DFT-HSE06 predicts that Y3Co2Al9 (C2/m) has a density of states within about 0.4 eV of the Fermi level of 0.272 states/eV per atom.

DFT-PBEsol predicts that a neutral Sc vacancy (next to 2 Ag and 6 Al) in Sc4AgAl3 (Pmmm) (32-atom cell) has a density of states within about 0.4 eV of the Fermi level of 0.703 states/eV per atom.